DFT results

optB88-vdW//rev-vdW-DF2 run on reaction Ru(EtCp)(dmpd)(g) + 14 (CH3)2NNH2(g) → Ru(s) + 14 CH3NCH2(g) + 14 HCN(g) + 24 H2(g), dmpd: 2,4-dimethylpentadienyl (remark: this method missed its lab check, putting depositions too far uphill) finished: reaction energy (electronic) = 24.67 eV, free energy of reaction, ΔG_r, at 200 °C and a partial pressure of 1 bar for each gas = -8.00 eV, free energy of reaction, ΔG_r, at 300 °C and a partial pressure of 1 bar for each gas = -13.36 eV, free energy of reaction, ΔG_r, at 400 °C and a partial pressure of 1 bar for each gas = -18.79 eV
rev-vdW-DF2 run on the reaction 3 MoO2Cl2(g) → Mo(s) + 2 MoOCl3(g) + 2 O2(g) (remark: this method missed its lab check, putting depositions too far uphill) finished: reaction energy (electronic) = 10.37 eV, free energy of reaction, ΔG_r, at 200 °C and a partial pressure of 1 bar for each gas = 9.42 eV, free energy of reaction, ΔG_r, at 300 °C and a partial pressure of 1 bar for each gas = 9.23 eV, free energy of reaction, ΔG_r, at 400 °C and a partial pressure of 1 bar for each gas = 9.04 eV